Calculated properties

formula & space group & case & method & remark & result \\
\hline
Pd$_2$Si & P-62m, #189 & vacancy-mediated scandium diffusion, Pd-site species + V_Pd pair, chemical-potential range cut off by elemental precipitation or spontaneous vacancies, stability against other compounds not imposed & RPBE on r2SCAN geometries & the same calculation in r2SCAN missed its lab check; diffusion in real samples may be far faster & activation energy of diffusion with equilibrium vacancies (Pd-rich) 2.43 eV; activation energy of diffusion with equilibrium vacancies (Si-rich) 1.44 eV \\
Ta2C & P-3m1 & Sc migration by the vacancy mechanism, on Ta's site, paired with a vacancy of Ta, rich limits set by the pure elements or spontaneous vacancies, ignoring other compounds & optB86b-vdW on r2SCAN geometries & the same calculation in r2SCAN missed its lab check; diffusion in real samples may be far faster & activation energy of diffusion with equilibrium vacancies (Ta-rich) 8.45 eV; activation energy of diffusion with equilibrium vacancies (C-rich) 7.46 eV \\
TiSi2 & Cmcm & La migration by the vacancy mechanism, on Si's site, paired with a vacancy of Si, axes a < c < b, rich limits set by the pure elements or spontaneous vacancies, ignoring other compounds & r²SCAN & this method missed its lab check; diffusion in real samples may be far faster & activation energy of diffusion with equilibrium vacancies (Ti-rich) -0.24 eV; activation energy of diffusion with equilibrium vacancies (Si-rich) 0.47 eV \\
Hf & P6$_3$/mmc, #194 & vacancy-mediated lanthanum diffusion, substituting for Hf, as a complex with a vacant Hf site & PBEsol on r2SCAN geometries & the same calculation in r2SCAN missed its lab check on differences between solutes & activation energy of diffusion with equilibrium vacancies 2.98 eV; activation energy of diffusion at a fixed vacancy concentration 0.63 eV \\